According to PBEsol+DMFT, the (0001) surface of RhZn2Ga (P63/mmc) (4.0 Å thick film) has a computed band gap of 0.00 eV.